Simulation summary

Q: What does PBEsol on HSE06 geometries give for La on Zr's site next to interstitial H in monoclinic ZrO2 (P21/c) (charge +1, spin 1/2, about C1 symmetry, nucleus: La with 7 O at 2.29 to 2.45 Å and 1 H at 2.86 Å, part of the defect, 2.35 Å from the atom with the most spin) (remark: a lower, rearranged state exists; the isotropic part lacks core polarization)?
A: The A_iso(¹³⁹La) is 88.2 MHz and the anisotropic ¹³⁹La hyperfine coupling constant b (A∥ = a + 2b) is 46.7 MHz.

Q: What does HSE06 hybrid DFT give for a zinc atom occupying a lanthanum lattice site (Zn_La) in hexagonal La2O3 (charge -2, spin 1/2, about Cs symmetry, nucleus: La with 7 O at 2.38 to 2.82 Å, 3.73 Å from the atom with the most spin, mean of 3 alike) (remark: this charge is never the stable one; the isotropic part lacks core polarization)?
A: The A_iso(¹³⁹La) is 34.0 MHz and the anisotropic ¹³⁹La hyperfine coupling constant b (A∥ = a + 2b) is 4.98 MHz.

Q: What does HSE06 hybrid DFT give for a lanthanum–scandium defect pair (La_Hf–Sc_Hf) in m-HfO2 (charge -1, spin 1/2, about C1 symmetry, nucleus: La with 7 O at 2.23 to 2.47 Å, part of the defect, 2.35 Å from the atom with the most spin) (remark: this charge is never the stable one; the isotropic part lacks core polarization)?
A: The A_iso(¹³⁹La) is 145 MHz and the anisotropic ¹³⁹La hyperfine coupling constant b (A∥ = a + 2b) is 38.1 MHz.